Q: What does r2SCAN give for P on Si's site near the interface of SiO2 on the polar faces of 4H-SiC (0.8 Å into the 4H-SiC from interface 1, the Si face, (0001), of 4H-SiC against SiO2) (remark: one site in one model; shallow levels aren't counted)?
A: The q(EF = E_VBM), 4H-SiC is 1 e and the stable charge state for EF at the 4H-SiC conduction band minimum is -1 e.